DFT results

RPBE//r2SCAN+rVV10 gives the reaction CCTBA → CO* + C11H10Co2O5* (dissociative adsorption) on pristine Rh(111) surface (cell cross-section 0.99 nm² parallel to the surface) (remark: not checked against measurements; its electronic state is in doubt; r2SCAN+rVV10's magnetism here may be an artefact) a precursor-state adsorption energy before reaction (negative = bound) of -0.77 eV and a product energy referenced to the separated reactants, at the energetically preferred site found of -0.77 eV.
r2SCAN+rVV10 predicts that the etch step *Sn + *OH + HBr(g) → *Sn-Br + H2O(g) (HBr turning OH into H2O; once the site has reacted with 1 HBr) on SnO2(110) (rutile, P4_2/mnm, clean surface) (computational cell spanning 1.29 nm² in the surface plane) (remark: not checked against measurements; sensitive to the slab's thickness) has an E_rxn (non-interacting products minus non-interacting reactants) of 0.97 eV, a net energy change from separated reactants to separated products at the best site located of 0.11 eV and a reaction energy before product desorption (relative to isolated reactants) of -1.25 eV.
LDA predicts that zb-AlN:Li,Ti with Li on 2.08% and Ti on 4.17% of cation sites (stress-free, Al45Ti2LiN48 SQS supercell, one configuration) (remark: not checked against measurements) has an energy relative to the wurtzite phase of 55.8 meV per formula unit.
rev-vdW-DF2 gives the band of the Hf-O stretch of OH bonded to Hf (mixed with the Zr-O stretch of O bonded to Hf and Zr; one mode per cell) at the reacting site after the step Hf-O-H* + ZrCl4 → Hf-O-ZrCl3* + HCl (earlier: HfCl4 binds at O-H and loses Cl as HCl, then H2O replaces the grafted group's Cl with OH, releasing HCl (three times)) on alpha-cristobalite SiO2 (101) surface carrying 4.9 × 10¹⁴ single silanols/cm² (cell covering 1.6 square nanometres) (remark: not checked against measurements; the product may have lower forms; less sure, as it couples to atoms that were held) an integrated IR absorption intensity per cell, polarised along the surface normal of 4.2 km/mol.
r2SCAN gives an In atom (with a share of the trapped electrons; neighbours O at 2.14, 2.15 and 2.35 Å; nearest metal Zn at 2.71 Å; 3.26 Å from the defect) at interstitial H (charge -1; as a hydroxyl; nearest metals Ga at 2.3 Å, Zn at 2.4 Å, In at 2.9 Å, Zn at 3.1 Å and In at 3.3 Å) in amorphous oxide with a metal composition of In:Ga:Zn = 2:1:2 (remark: such values missed their lab check, which had only other elements; a learned potential made the glass; the structure isn't a minimum in HSE06; metals trap two of the electrons, and in HSE06 such forms are almost never as stable as charge +1; includes a lasting rearrangement of the glass) a ¹¹⁵In NQCC (C_Q) of -425 MHz and an electric field gradient asymmetry parameter of 0.30.
r2SCAN+rVV10//rev-vdW-DF2 gives CO2* → CO* + O* on Si-terminated tetragonal WSi2(112) with 12.9 O/nm² preadsorbed (1.24 nm² of surface per periodic cell) (remark: the same calculation in rev-vdW-DF2 missed its lab check on clean surfaces' barriers; the surface itself rearranges; the layer rearranges into a higher form than its reference, and a lower one may exist; may include a further rebuilding of the surface) an activation barrier relative to the adsorbed reactant of 1.30 eV, a reverse activation barrier from the separately adsorbed products of 1.87 eV, a transition-state energy relative to the gas-phase reactant of 0.09 eV and a change in transition-state energy from the clean surface, with both energies relative to the gas of 0.49 eV.
RPBE//rev-vdW-DF2 gives the reaction Mo(CH2CHCH2)Cp(CO)2* + O* → Mo(CH2CHCH)Cp(CO)2* + OH* on Mo(110) precovered with 4.6 O per nm² (1.75 nm² of surface per periodic cell) an activation energy Ea (reference: reactants adsorbed separately) of 1.65 eV.
rev-vdW-DF2 gives a PF3 surface species on NiSi(010) with Ni and Si in the outermost layer (axis lengths b < a < c) (remark: this method missed its lab check on binding energies) an adsorption Gibbs free energy ΔG_ads(T, p) at T = 200 °C and p = 10 Pa, harmonic approximation of 0.21 eV, an adsorption Gibbs free energy ΔG_ads(T, p) at T = 300 °C and p = 10 Pa, harmonic approximation of 0.46 eV and an adsorption Gibbs free energy ΔG_ads(T, p) at T = 400 °C and p = 10 Pa, harmonic approximation of 0.70 eV.
ωB97X-D3(BJ) predicts that the vapor-phase ligand metathesis of RuH2Cl2 with SiH4 giving RuH3Cl and SiH3Cl (remark: a species has a lower, rearranged form; a species is a high-lying singlet, not what would really form) has a reaction entropy ΔSr (298 K, 1 bar) of 8.7 J/(mol K) and a ZPE correction to ΔH_rxn of 3.4 kJ mol⁻¹.
vdW-DF2 gives EtOH adsorbed on TiN(111), with a full layer of F in the places of the next N (molecularly adsorbed at 1.08 per nm²) (remark: not checked against measurements; an idealized termination) an E_slab+ads − E_slab − E_ads,free of -0.27 eV.
r2SCAN+rVV10 + harmonic transition-state theory on rescaled r2SCAN geometries and vibrations predicts that C interstitial migration in CoTi in Pm-3m (p(CH4) = p(H2) = 1 bar, assuming a dilute solution and no compound formation) (remark: not checked against measurements; run without spin, though r2SCAN and PBEsol would make the crystal ferromagnetic; the whole cell distorts at a saddle, so it may depend much on the cell's size; reaching this path from the most stable site may cost more; beyond the dilute limit, so only a formal value) has a log₁₀ of the permeability Φ (atoms m⁻¹ s⁻¹) at 100 °C of 16.5, a log₁₀ of the permeability Φ (atoms m⁻¹ s⁻¹) at 400 °C of 22.0 and a log₁₀ of the permeability Φ (atoms m⁻¹ s⁻¹) at 800 °C of 24.8.
RPBE predicts that interstitial F at the coincidence interface of NiAl(110) with N-terminated wurtzite AlN(000-1) (A = 0.93 nm² per solute, coincidence lattice of 8:11 surface meshes, azimuthal rotation 12.4°, AlN strained by 3.7% and -2.7%) (remark: the same calculation in r2SCAN missed its lab check; an idealized interface, with no sites tried inside the AlN; a lower, rearranged form on a fracture surface isn't counted; the conductor would break within itself first) has a ΔW_sep per solute atom (Rice-Wang), solute on the NiAl fracture surface, negative for embrittlement of -1.38 eV.
harmonic transition-state theory on r2SCAN+rVV10//rev-vdW-DF2 predicts that dissociation of adsorbed SiH3CH3 into adsorbed CH3 and SiH3 on the Si-terminated (112) surface of tetragonal MoSi2 carrying 16.9 Si adatoms per nm² (1.24 nm² of surface per periodic cell) (remark: the same calculation in rev-vdW-DF2 missed its lab check on clean surfaces' barriers; the surface itself rearranges; the layer rearranges into a lower form than its reference; the layer has a lower arrangement that the search missed; counts from the reactant's rearranged layer; the top may be too high, as its layer is in a higher form than the reactant's) has a lg(k_fwd/s⁻¹) at 200 °C of -3.8, a lg(k_fwd/s⁻¹) at 300 °C of -1.2 and a lg(k_fwd/s⁻¹) at 400 °C of 0.7.
r2SCAN on r2SCAN+rVV10 geometries gives the reaction Si-O + H2O → Si-OH + H-O of one molecule with one Si-O bond in amorphous phase of TiSi2O6 (for one 1.61 Å Si–O bond chosen for a low-energy transition state, attacked Si bonded to 4 O, leaving O bonded to 1 Si and 2 Ti at 111° and 138° to that bond) (remark: the same calculation in r2SCAN+rVV10 missed its lab check on reaction energies; a learned potential made the glass; other bonds change too; the search is unsure in glasses with a metal; the attacked bond doesn't fully break; counted from a lower form of the glass) an energy of reaction from the separated gas molecule and glass, negative when energetically favored of -0.27 eV.
HSE06 ΔSCF on r2SCAN+rVV10 geometries gives a Cl atom (bonded to W, and to Hf of the surface; one of 3 alike) of intact adsorbed WCl6 on hydroxylated monoclinic HfO2(-111) surface (2.3 terminal OH/nm², 2.3 bridging OH/nm²) (0.76 nm⁻² coverage) (remark: its lab check passed, but had no case like this; at best metastable, as a reacted form is lower; a bond of the surface opens) a Cl 2p3/2 binding energy (referenced to the vacuum level of the adsorbate-free surface, calibrated to one measured line) of 204.00 eV.
PBEsol on HSE06 geometries predicts that the Ga_As-Ga_As complex in cubic AsGa (charge 0, spin 1, about Cs symmetry, nucleus: Ga with 3 As at 2.44 to 2.52 Å and 1 Ga at 2.56 Å, 2.56 Å from the atom with the most spin, mean of 2 alike) (remark: the ground state is unsure; not a gapped ground state in this method; the isotropic part lacks core polarization) has an isotropic hyperfine parameter a(⁶⁹Ga) of 21.6 MHz and a ⁶⁹Ga anisotropic hyperfine parameter b (A∥ = a + 2b) of 3.34 MHz.